Calculated properties

Au2Cd3 in P-3m1 by r2SCAN -> magnetization M 0.0 μB/atom
CsLu3Cu2Te6 in C2/m by r2SCAN+rVV10 -> magnetization M 0.0 μB/atom
Sr2Zn3O5 in Immm by HSEsol -> magnetization M 0.0 μB/atom
Li2Fe2W3O12 in Pbcn by r2SCAN -> magnetization M 0.0 μB/atom
B19 Mg0.5Cd0.5 by r2SCAN -> magnetization M 0.0 μB/atom
MgOsO4 in Cmmm by r2SCAN -> magnetization M 0.0 μB/atom
Fe5Ga3Ge2 in P21 by r2SCAN -> magnetization M 1.0 μB/atom
Zr2Be2Zn in Cmmm by r2SCAN -> magnetization M 0.0 μB/atom